DFT results

formula	symmetry	method	remark	ΔH_mix relative to HfSe₂ (P-3m1) and HfTe₂ (P-3m1) [meV per atom]
Hf1 Se1 Te1	P3m1	r2SCAN meta-GGA	doubtful: it includes the strain energy of another functional's geometry	7.285